Task: estimate the rev-vdW-DF2 result for Al_3 on unpassivated Si(100) p(2×2) (buckled-dimer reconstruction) (lowest-energy geometry found, no chemical reaction with the support) (remark: the same calculation in r2SCAN+rVV10 missed its lab check).
Answer: binding energy per atom against isolated adatoms (positive if bound) 0.53 eV, energy to detach one atom as an isolated adatom 0.57 eV, energy per atom relative to the bulk metal -0.13 eV and binding energy per atom against free atoms (positive if bound) 3.47 eV

Q: What does DFT-PBEsol give for a 2-atom Mo cluster on TiN(111), with a full layer of O in the places of the next N (lowest form found, unreacted with the surface) (remark: the same calculation in r2SCAN+rVV10 missed its lab check; an idealized termination)?
A: The binding energy per atom against isolated adatoms (positive if bound) is -0.21 eV, the energy to detach one atom as an isolated adatom is -0.43 eV, the energy per atom relative to the bulk metal is 3.34 eV and the binding energy per atom against free atoms (positive if bound) is 3.77 eV.